First-principles data

ωB97M-V//ωB97X-D3(BJ) predicts that the gas-phase dissociative ionization e⁻ + ZrCl2(NMe2) → ZrCl2 + NMe2⁺ (rearranged) + 2 e⁻ (remark: not checked against measurements) has a thermochemical threshold at 0 K of 9.85 eV.

binary-encounter-Bethe (BEB) theory on G0W0 levels//ωB97X-D3(BJ) gives gaseous W(CO)4 (name: tetracarbonyltungsten) (remark: not checked against measurements) a total electron-impact ionization cross section at the peak of 18.8 Å² and an electron kinetic energy at the ionisation cross-section peak (E_peak) of 82 eV.

rev-vdW-DF2 predicts that dissociation of adsorbed Al(N(CH₃)₂)I into adsorbed AlI and adsorbed N(CH₃)₂ on Al-terminated D023-ZrAl₃(110) (remark: this method missed its lab check) has a barrier height from the adsorbed reactant to the transition state of 0.93 eV.

r2SCAN+rVV10 predicts that wurtzite Al0.75Sc0.25N with Zr on 6.25% of the cation sites and compensating vacancies on 2.08% of the cation sites ((0001) film at -1% biaxial strain, one quasi-random Al32Sc12Zr3N48 cell, lowest unconstrained path found for polarization reversal in 48 formula units) (remark: not checked against measurements) has an energy barrier to polarisation reversal, ΔEb of 64.5 meV per formula unit.

r²SCAN predicts that antipolar orthorhombic (Pbca) ZrO2 with Se on 3.12% of the anion sites (Zr₃₂O₆₂Se₂ cell at its equilibrium lattice parameters) (remark: not checked against measurements) has a relative energy (polar Pca2_1 phase = 0) of -15.8 meV per formula unit.

HSE06 gives interstitial H in amorphous Sn-Zn oxide (Sn:Zn = 1:1) (155-atom sample no. 2, Fermi level at the conduction band minimum, against ½H2) (remark: a learned potential made the glass; not checked against measurements) a ΔEf of the most stable configuration among the sites, q = +1 of -1.29 eV.

r2SCAN+rVV10//rev-vdW-DF2 predicts that the reaction Si2Cl6* → 2 SiCl3* on Ni/Si-terminated NiSi(111) precovered with 0.6 iPr-dad per nm² (1.54 nm² cell, iPr-dad: 1,4-diisopropyl-1,4-diazabutadiene) (remark: the same calculation in rev-vdW-DF2 missed its lab check on clean surfaces' barriers; only an estimate, as no saddle converged) has a barrier height from the adsorbed reactant to the transition state of 0.47 eV and a transition-state energy referenced to the vapour-phase reactant of -0.22 eV.

rev-vdW-DF2 gives the reaction 2 Ni(Me-amd)2(g) + 3 SiH2I2(g) → Ni2Si(s) + 2 SiI3N(C(CH3)(NCH3))(CH3)(g) + 2 HMe-amd(g) + 2 H2(g) (HMe-amd: N,N'-dimethylacetamidine, Me-amd: N,N'-dimethylacetamidinate) (remark: this method missed its lab check, putting depositions too far uphill) a reaction energy (electronic) of -5.95 eV, a ΔrG at 200 °C, pi = 1 bar for every gas of -6.00 eV, a ΔrG at 300 °C, pi = 1 bar for every gas of -6.05 eV and a ΔrG at 400 °C, pi = 1 bar for every gas of -6.11 eV.

PBEsol on HSE06 geometries gives the (Hf_{La} + Hf_{La}) complex in hexagonal lanthanum oxide (P3̄m1) (charge +1, spin 1/2, about C1 symmetry, nucleus: La with 7 O at 2.38 to 3.04 Å, 3.48 Å from the atom with the most spin, mean of 2 alike) (remark: this charge is never the stable one) a Voronoi spin population of the atom of 0.104 electrons.

rev-vdW-DF2 predicts that RuO₄ adsorbed on Ru(0001) with a precoverage of 5.9 CO nm⁻² (surface cell area 1.02 nm²) (remark: an adsorbed state may be short-lived; it may split as it lands) has a total net Bader charge summed over the adsorbate atoms of -2.16 e, a change in work function due to adsorption of 0.11 eV and a highest-frequency harmonic mode of the adsorbate of 640 1/cm.

r2SCAN-D4//ωB97X-D3(BJ) gives gaseous MnCp(CO)(NH3) (name: ammine(carbonyl)(cyclopentadienyl)manganese) (remark: the singlet is spin-contaminated, so the true gap is probably about twice this; a ground state's spin is unsure) a singlet–triplet splitting ΔEST (singlet minus triplet, no ZPE) of 0.18 eV.

HSE06 (relaxed in HSE06) predicts that interstitial H in amorphous In-Ga-Sn oxide (In:Ga:Sn = 4:1:1) (155-atom sample no. 3) (remark: a learned potential made the glass; not checked against measurements; the RPA puts such levels lower in energy) has a (+1/-1) CTL below the CBM (minimum-energy site for each charge, hydridic H only at -1) of -1.31 eV and a (+1/-1) charge transition level below the conduction band minimum, between the most stable site of each charge state of -0.59 eV.